DFT results

bare (0001) face of ruthenium, tris(acetylacetonato)iridium adsorbed on a full inhibitor layer of (dimethylamino)trimethylsilane (bound by SiMe3(NMe2) → SiC5H14N* + ½ H2; 1.9 per nm²), less one molecule per cell,, 1.57 nm² supercell by optB88-vdW//r2SCAN+rVV10 (remark: not checked against measurements) → adsorption energy of the intact molecule, negative when bound -1.04 eV
hydroxylated ($\bar{1}$11) surface of monoclinic HfO$_2$ with terminal and bridging OH coverages of 2.3 and 2.3 nm⁻², respectively, butanethiol adsorbed, 1.31 nm² supercell by r2SCAN+rVV10 (remark: not checked against measurements) → adsorption energy of the intact molecule, negative when bound -1.26 eV
amorphous SiO$_2$ with 4.1 OH/nm², HfCl4 adsorbed on a full inhibitor layer of (dimethylamino)dimethyl(octyl)silane (bound by SiMe2(nOct)(NMe2) + H* → SiC10H23* + C2H7N; 2.8 per nm²), less one molecule per cell,, 1.45 nm² supercell by optB88-vdW//r2SCAN+rVV10 (remark: not checked against measurements; one patch of a glass that a learned potential made; the reference layer relaxed to a lower form; the slab has a lower form) → adsorption energy of the intact molecule, negative when bound -0.95 eV
bare (110) face of molybdenum, H2 adsorbed on a full inhibitor layer of pivalic acid (bound by tBuCOOH → C5H9O* + O* + ½ H2; 2.6 per nm²), 1.54 nm² supercell by r2SCAN+rVV10 (remark: this method missed its lab check on layers' densities and losses) → adsorption energy of the intact molecule, negative when bound -0.05 eV